Calculated properties

## Hf-Zr-Ni compound Hf2ZrNi9 in R-3m
r2SCAN results
shear modulus: 89 GPa
Young's modulus: 232 GPa

## Cs2Cr3Se4 (cesium chromium selenide) in Cm
r2SCAN results
shear modulus: 9 GPa
Young's modulus: 23 GPa

## Fe-Al compound Fe2Al5 in P4/mmm
r2SCAN results
shear modulus: 58 GPa
Young's modulus: 146 GPa

## Ca2Mn2C3 (calcium manganese carbide) in C2/m
r2SCAN results
shear modulus: 51 GPa
Young's modulus: 131 GPa

## tetragonal perovskite CoBiO3
r2SCAN results
shear modulus: 40 GPa
Young's modulus: 104 GPa

## Ta3Nb6Mo in P21/m
r2SCAN results
shear modulus: 45 GPa
Young's modulus: 124 GPa

## Th3TlC (thorium thallium carbide) in Pm-3m
r2SCAN results
shear modulus: 52 GPa
Young's modulus: 130 GPa

## ScNi3H (scandium nickel hydride) in P63/mmc
r2SCAN results
shear modulus: 79 GPa
Young's modulus: 203 GPa

## TaNbS4 (tantalum niobium sulfide) in Pmma
r2SCAN+rVV10 results
shear modulus: 33 GPa
Young's modulus: 82 GPa

## TaAg2SbO6 in Imm2
r2SCAN results
shear modulus: 72 GPa
Young's modulus: 186 GPa

## Ru34AlO2 (ruthenium aluminum oxide) in P-3m1
r2SCAN results
shear modulus: 199.6 GPa
Young's modulus: 499 GPa

## Cu2O(SO4) in Fddd
r2SCAN+U results
shear modulus: 36 GPa
Young's modulus: 98 GPa